LaZnAs2 (space group P4/nmm) was studied in DFT (r2SCAN), where its formation enthalpy equals -0.9 eV/atom. orthorhombic Ti3AlB2 (space group Pmmm) was studied in DFT (r2SCAN), where its formation enthalpy equals -0.7 eV/atom. Within DFT (r2SCAN), tetragonal Sr2NiCoN2 (space group P4_2/mnm) is found to have a formation enthalpy of -0.6 eV/atom. monoclinic La2MnAlO6 (space group C2/m) was studied in r²SCAN+U, where its formation enthalpy equals -3.3 eV/atom. Within r²SCAN+D4, orthorhombic LiGaTe2 (space group Pna2_1) is found to have a formation enthalpy of -0.7 eV/atom. Within rev-vdW-DF2, rhombohedral RbClO3 (space group R3m) is found to have a formation enthalpy of -0.8 eV/atom. When it is measured, the formation enthalpy is -392.4 kJ/mol (298 K). tetragonal Bi2PdO4 (space group P4mm) was studied in r²SCAN+rVV10, where its formation enthalpy equals -1.0 eV/atom. trigonal Be18Al2SiC11 (space group P-3m1) was studied in DFT (r2SCAN), where its formation enthalpy equals -0.3 eV/atom. monoclinic AgCO3 (space group C2/c) was studied in rev-vdW-DF2, where its formation enthalpy equals -0.9 eV/atom. monoclinic Cd4ZnFe2O7 (space group C2/m) was studied in r²SCAN+U, where its formation enthalpy equals -1.3 eV/atom. hexagonal BaGaSiH (space group P6_3mc) was studied in DFT (r2SCAN), where its formation enthalpy equals -0.5 eV/atom. SrGd2Fe2O7 (space group I4/mmm) was studied in r²SCAN+U, where its formation enthalpy equals -2.9 eV/atom. orthorhombic Cs4PbMnTe4 (space group I222) was studied in DFT (PBE), where its formation enthalpy equals -0.8 eV/atom. tetragonal RbCdAs (space group P4/nmm) was studied in HSEsol, where its formation enthalpy equals -0.5 eV/atom. Within r²SCAN+U, monoclinic Mn2O3(OH) (space group Pm) is found to have a formation enthalpy of -1.7 eV/atom. Within HSE06+D3, monoclinic PbBeF4 (space group P2_1) is found to have a formation enthalpy of -2.9 eV/atom. Within DFT (r2SCAN), hexagonal CaLuIr3Al (space group P-6m2) is found to have a formation enthalpy of -0.8 eV/atom. Within r²SCAN+rVV10, Tl2Ti(BO3)2 (space group R-3) is found to have a formation enthalpy of -2.4 eV/atom. Within hybrid DFT (HSE06), Ra2AgO3 (space group Immm) is found to have a formation enthalpy of -1.6 eV/atom. tetragonal HoClF2 (space group P4_2/mnm) was studied in DFT (r2SCAN), where its formation enthalpy equals -3.8 eV/atom. Within DFT (r2SCAN), cubic Ba3Nb4O12 (space group Im-3m) is found to have a formation enthalpy of -3.1 eV/atom. Within DFT (r2SCAN), rhombohedral MgWMoO7 (space group R3m) is found to have a formation enthalpy of -2.4 eV/atom. Within r²SCAN+U, monoclinic Mn3Br5 (space group P2_1/m) is found to have a formation enthalpy of -1.1 eV/atom. hexagonal KCoO3 (space group P6_3/mmc) was studied in DFT (r2SCAN), where its formation enthalpy equals -1.2 eV/atom. Within r²SCAN+rVV10, trigonal GdCl (space group P-3m1) is found to have a formation enthalpy of -1.8 eV/atom. Within HSE06+D3, cubic Tl2AgCuF6 (space group Fm-3m) is found to have a formation enthalpy of -1.6 eV/atom. orthorhombic NbMoBC (space group Cmcm) was studied in DFT (PBE), where its formation enthalpy equals -0.6 eV/atom. Within DFT (r2SCAN), orthorhombic KTcOF3 (space group Cmcm) is found to have a formation enthalpy of -2.5 eV/atom. Within DFT (PBE), monoclinic KGdGeSe4 (space group P2_1) is found to have a formation enthalpy of -1.1 eV/atom. monoclinic LiMgVF7 (space group C2) was studied in r²SCAN+U, where its formation enthalpy equals -3.3 eV/atom. TlScMo2O8 (space group P-3m1) was studied in r²SCANh, where its formation enthalpy equals -2.4 eV/atom. rhombohedral FeCr3S6 (space group R-3) was studied in DFT (r2SCAN), where its formation enthalpy equals -0.9 eV/atom.